First-principles data

Within r2SCAN+rVV10, Nb2H (space group C222) is found to have an incompressibility of 187 GPa.

Within r2SCAN meta-GGA, Co6TmSi4 (space group P-6m2) is found to have an incompressibility of 198 GPa.

Within r2SCAN meta-GGA, orthorhombic Nb$_3$VC$_4$ (space group Cmmm) is found to have an incompressibility of 287 GPa.

Within r2SCAN meta-GGA, orthorhombic NaHgAsO$_4$ (space group Cmcm) is found to have an incompressibility of 68 GPa.

triclinic AgV$_2$O$_6$ (space group P-1) was studied in r2SCAN+U, where its incompressibility equals 100 GPa.

Within r2SCAN+rVV10, tetragonal La$_4$Ru (space group I4$_1$/amd) is found to have an incompressibility of 33 GPa.

Within r2SCAN+rVV10, hexagonal Lu$_2$In (space group P6$_3$/mmc) is found to have an incompressibility of 66 GPa.

Within r2SCAN+rVV10, orthorhombic ZrGeTe$_4$ (space group Cmc2$_1$) is found to have an incompressibility of 28 GPa.